Computed values

At the SevenNet-0 (machine-learned potential) level, RuMn₃Ge₄ (space group R3) (P = 4 GPa) shows a mean atomic volume of 13.3 A^3/atom.